r²SCAN predicts that ZnCo₆P₄ in P6̄m2 (with the lattice vectors of MgCo₆P₄) has an average nearest-neighbour interatomic distance of 2.242 Å and a mean distance between the zinc site and the 12 closest atoms of 2.725 Å. PBEsol predicts that YGe2TaO6 in Fm-3m (on the lattice of TiGe2TaO6) has an average nearest-neighbour interatomic distance of 2.076 Å and a mean distance between the yttrium site and the 6 closest atoms of 2.028 Å. r²SCAN gives Pt₂NCl in P4̄m2 (with the lattice vectors of Pt₂NBr) an average nearest-neighbour interatomic distance of 2.182 Å and a mean distance between the chlorine site and the 4 closest atoms of 2.582 Å. PBEsol predicts that IrCo3 in P-6m2 (+2% biaxial strain in the (0001) plane, other dimensions held) has an average nearest-neighbour interatomic distance of 2.485 Å, a minimum first-shell distance around Co of 2.449 Å and a maximum first-shell Co–neighbour separation r_max of 2.633 Å. PBEsol predicts that Fe3PtB4 in Pm (on the lattice of Fe3CoB4) has an average nearest-neighbour interatomic distance of 1.930 Å and a mean distance between the platinum site and the 7 closest atoms of 2.184 Å. PBEsol predicts that Cu₃AsSe₃S in R3m (with the lattice vectors of Cu₃TaSe₃S) has an average nearest-neighbour interatomic distance of 2.384 Å and a mean distance between the arsenic site and the 4 closest atoms of 2.412 Å. PBE gives TiNbRu₂ in Pmma ((001) in-plane biaxial strain of +2%, no out-of-plane cell relaxation) an average nearest-neighbour interatomic distance of 2.679 Å, a minimum first-shell distance around Ru of 2.644 Å and a maximum first-shell Ru–neighbour separation r_max of 3.141 Å. PBE predicts that an isolated sheet of CaPb₃I₈ (+3% in-plane biaxial strain) has an average nearest-neighbour interatomic distance of 3.238 Å, a thickness excluding van der Waals radii of 3.582 Å, a minimum first-shell distance around Pb of 3.294 Å and a maximum first-shell Pb–neighbour separation r_max of 3.299 Å. r²SCAN gives AlB₃N₂As₂ in Cm (with the lattice vectors of AlB₃N₂P₂) an average nearest-neighbour interatomic distance of 1.732 Å and a mean first-shell distance ⟨R⟩ for the As site of 1.988 Å. PBEsol predicts that ordered Si₂.₅Ge₀.₅N₄ in Cc ([001]–[010] shear strain: +2.25%) has an average nearest-neighbour interatomic distance of 1.744 Å, a minimum first-shell distance around Si of 1.722 Å and a maximum first-shell Si–neighbour separation r_max of 1.767 Å. LDA predicts that Pt₄PdNi₃Si₈ in Pm ((001) in-plane biaxial strain of -2.4%, no out-of-plane cell relaxation) has an average nearest-neighbour interatomic distance of 2.309 Å, a minimum first-shell distance around Ni of 2.241 Å and a maximum first-shell Ni–neighbour separation r_max of 2.791 Å. PBEsol predicts that Ru₂RhPt in P3m1 ([11̄00] axis strained by -3.6%, remaining dimensions unchanged) has an average nearest-neighbour interatomic distance of 2.602 Å, a minimum first-shell distance around Ru of 2.569 Å and a maximum first-shell Ru–neighbour separation r_max of 2.722 Å. PBE gives Cu₂Cd₅ in P6₃/mmc ([0001] axis strained by +1.5%, remaining dimensions unchanged) an average nearest-neighbour interatomic distance of 2.714 Å, a minimum first-shell distance around Cu of 2.650 Å and a maximum first-shell Cu–neighbour separation r_max of 3.172 Å. PBE predicts that ordered MnS₀.₅Se₀.₅ in C222 ([001]–[100] shear strain: +1.12%) has an average nearest-neighbour interatomic distance of 2.412 Å, a minimum first-shell distance around Mn of 2.380 Å and a maximum first-shell Mn–neighbour separation r_max of 2.509 Å. PBEsol gives Pb₃Zr₂Se₇ in I4/mmm (with the lattice vectors of Pb₃Zr₂S₇) an average nearest-neighbour interatomic distance of 2.641 Å and a mean distance between the selenium site and the 2 closest atoms of 2.613 Å. rev-vdW-DF2 gives AlBNAs in P3m1 (on the lattice of AlBNP) an average nearest-neighbour interatomic distance of 1.964 Å and a mean distance between the arsenic site and the 3 closest atoms of 2.307 Å. r²SCAN predicts that Cs2AuPBr6 in P4/mmm (on the lattice of Cs2AuPI6) has an average nearest-neighbour interatomic distance of 2.989 Å and a mean distance between the bromine site and the 2 closest atoms of 2.902 Å. PBEsol gives ZrO₂ (zirconium(IV) oxide) in P4₂/nmc ((001) in-plane biaxial strain of +3.6%, no out-of-plane cell relaxation) an average nearest-neighbour interatomic distance of 2.103 Å, a minimum first-shell distance around O of 2.103 Å and a maximum first-shell O–neighbour separation r_max of 2.103 Å. PBEsol predicts that Sc6GaC2Bi in P4/mmm (+3% uniaxial strain along [001], other dimensions held) has an average nearest-neighbour interatomic distance of 2.433 Å, a minimum first-shell distance around Sc of 2.241 Å and a maximum first-shell Sc–neighbour separation r_max of 2.302 Å. PBE predicts that CrFe3O6 in R3 (+2% biaxial strain in the (0001) plane, other dimensions held) has an average nearest-neighbour interatomic distance of 1.960 Å, a minimum first-shell distance around Cr of 1.961 Å and a maximum first-shell Cr–neighbour separation r_max of 2.024 Å. PBE gives NiCoSi₂ in P2₁ (with the lattice vectors of IrCoSi₂) an average nearest-neighbour interatomic distance of 2.383 Å and a mean distance between the nickel site and the 13 closest atoms of 2.643 Å. r²SCAN predicts that Ga₂NAs in Cm ((001) in-plane biaxial strain of +1%, no out-of-plane cell relaxation) has an average nearest-neighbour interatomic distance of 2.132 Å, a minimum first-shell distance around Ga of 1.943 Å and a maximum first-shell Ga–neighbour separation r_max of 2.397 Å. PBEsol gives WSiC₂ in Pmn2₁ ((010) in-plane biaxial strain of +2.25%, no out-of-plane cell relaxation) an average nearest-neighbour interatomic distance of 1.941 Å, a minimum first-shell distance around C of 1.912 Å and a maximum first-shell C–neighbour separation r_max of 2.123 Å. PBE gives Sc₆InSnC₂ in Fm3̄m ([110] axis strained by +2%, remaining dimensions unchanged) an average nearest-neighbour interatomic distance of 2.465 Å, a minimum first-shell distance around Sc of 2.268 Å and a maximum first-shell Sc–neighbour separation r_max of 2.291 Å.